Simulation summary

monoclinic hafnium dioxide, Pd_Hf, net spin 1 μB at charge -3 and 0 μB at charge -4; DD-r2SCAN (remark: it has rearranged away from the named sites; a lower electronic state was found; such values missed their lab check); vertical electron photoionization energy of the defect in charge state -4 3.20 eV